DFT results

MoZrS4, freestanding sheet, +1.2% equibiaxial in-plane strain; DFT-PBE; electron affinity: 6.2 eV
SnO, freestanding sheet, uniaxial strain of +1.2% parallel to the shortest primitive vector; HSEsol; electron affinity: 2.2 eV
InBr, sheet; RPBE; electron affinity: 2.3 eV
SnSSe, freestanding sheet; WC (remark: doubtful); electron affinity: 5.8 eV
GaSe, sheet; LAK; electron affinity: 3.7 eV
GaTe, sheet; PBE0@PBE; electron affinity: 3.3 eV
ZnAu2SiS4, sheet; DFT-r2SCAN; electron affinity: 3.4 eV
WCrO6, sheet; DFT-PBEsol (remark: doubtful); electron affinity: 8.1 eV
SbVC2, freestanding sheet, +2.4% equibiaxial in-plane strain; optB88-vdW (remark: doubtful); electron affinity: 5.2 eV
CrSiTe3, freestanding sheet; HSE03; electron affinity: 4.2 eV
GeSe, sheet; DFT-r2SCAN; electron affinity: 3.3 eV
NbTaIn2P4I4, freestanding sheet, same cell size and shape as In2TaNbP4Br4; HSE06@PBE (remark: doubtful); electron affinity: 4.9 eV
GeSb2Se4, sheet; HSE06@PBE (remark: doubtful); electron affinity: 4.6 eV
MoSeS, sheet; DFT-HSE06 (remark: doubtful); electron affinity: 3.9 eV
CdGeBr6, freestanding sheet; HSE06@PBE; electron affinity: 5.2 eV
LiBr, freestanding sheet; vdW-DF; electron affinity: 1.5 eV
PbO, freestanding sheet; DFT-r2SCAN; electron affinity: 2.1 eV
ZrBr2, freestanding sheet, same cell size and shape as ZrI2; DFT-PBEsol; electron affinity: 3.9 eV
WS2, freestanding sheet, +0.8% equibiaxial in-plane strain; DFT-r2SCAN; electron affinity: 4.1 eV
InSb3S6, freestanding sheet; HSE06@PBE (remark: doubtful); electron affinity: 4.5 eV
ScBiSe2Te, freestanding sheet; DFT-PBE; electron affinity: 5.0 eV
MgAl2H8, sheet, +0.5% biaxial strain in its plane; DFT-HSE06; electron affinity: 2.7 eV
SnHfS2Se2, freestanding sheet, in-plane uniaxial ε = +1%, ⊥ shortest lattice translation; DFT-r2SCAN (remark: doubtful); electron affinity: 6.2 eV
BiOI, freestanding sheet, +3% uniaxial strain along the shortest lattice vector, other dimensions fixed; LAK; electron affinity: 4.5 eV
Sc2SnSe4, freestanding sheet; DFT-HSE06 (remark: doubtful); electron affinity: 4.7 eV
SnGeS2, freestanding sheet; rev-vdW-DF2; electron affinity: 4.0 eV
TiZrHfSe6, freestanding sheet, +1.2% equibiaxial in-plane strain; DFT-PBE; electron affinity: 5.3 eV
WSe2, sheet; DFT-PBEsol; electron affinity: 3.5 eV
Bi2Te3, sheet; DFT-PBEsol; electron affinity: 4.5 eV
Sb2Te3, freestanding sheet; DFT (LDA); electron affinity: 4.3 eV
TiSSe, freestanding sheet, same cell size and shape as SnSSe; MS2 (remark: doubtful); electron affinity: 5.5 eV
V2O5, freestanding sheet, +1.5% equibiaxial in-plane strain; revPBE; electron affinity: 6.9 eV